Calculated properties

At the HSE level, a complex of a Si vacancy and 3 added H near the a-SiO₂/a-InGaZnO₄ interface (in the amorphous SiO₂, 1.8 Å away from interface 1) (remark: one site in one model; includes a wider rearrangement of the stack; not checked against measurements) shows a passivation energy with respect to molecular H₂ for EF at midgap of amorphous InGaZnO₄ (exothermic < 0) of -5.78 eV.